HSE06-D3(BJ)//r2SCAN+rVV10 predicts that bis(cyclopentadienyl)ruthenium adsorbed on Si(110) slab with one H adsorbed on each Si atom of the top layer (1.25 nm² of surface per supercell) (remark: not checked against measurements) has a molecular adsorption energy (negative if bound) of -0.53 eV. r2SCAN+rVV10 gives trihydrido(trimethylamine)aluminium adsorbed on a full inhibitor layer of aniline (bound by aniline → C6H6N* + ½ H2; 5.4 per nm²) on clean Cu(111) (1.48 nm² of surface per supercell) (remark: not checked against measurements) a molecular adsorption energy (negative if bound) of -0.30 eV. ωB97M-V//r2SCAN+rVV10 gives Si(NCO)4 adsorbed on methyl-functionalized amorphous SiO₂ (model of SiOCH) with 2.8 Si-CH₃/nm² and 1.4 OH/nm² (1.45 nm² of surface per supercell) (remark: not checked against measurements; one patch of a glass that a learned potential made; the slab may have a lower form) a molecular adsorption energy (negative if bound) of -0.98 eV. r2SCAN+rVV10 predicts that H2O adsorbed on a full inhibitor layer of trimethylamine (bound by NMe3 → C3H8N* + ½ H2; 3.4 per nm²) on clean W(110) (1.48 nm² of surface per supercell) (remark: this method missed its lab check on layers' densities and losses) has a molecular adsorption energy (negative if bound) of -0.35 eV. rev-vdW-DF2//r2SCAN+rVV10 gives bis(ethylcyclopentadienyl)ruthenium adsorbed on a full inhibitor layer of pinacolborane (bound by HBpin → BC6H12O2* + ½ H2; 2.5 per nm²) on bare Ru(0001) (1.57 nm² cell) (remark: not checked against measurements) a molecular adsorption energy (negative if bound) of -0.55 eV. r2SCAN+rVV10 gives tris(acetylacetonato)ruthenium adsorbed on non-crystalline HfO₂ with 6.7 surface OH groups per square nanometer (2.39 nm² of surface per supercell) (remark: not checked against measurements; one patch of a glass that a learned potential made) a molecular adsorption energy (negative if bound) of -1.56 eV. r2SCAN+rVV10 gives Mo(CO)6 adsorbed on a full inhibitor layer of isopropanol (bound by iPrOH → C3H7O* + ½ H2; 5.0 per nm²), less one molecule per cell, on TiN(100) (clean surface) (1.78 nm² of surface per supercell) (remark: not checked against measurements) a molecular adsorption energy (negative if bound) of -0.42 eV. rev-vdW-DF2//r2SCAN+rVV10 gives (cyclopentadienyl)tris(dimethylamido)hafnium adsorbed on β-Si3N4(0001) with 6.0 Si-H and 6.0 NH per nm² (1.50 nm² cell) (remark: not checked against measurements) a molecular adsorption energy (negative if bound) of -0.67 eV.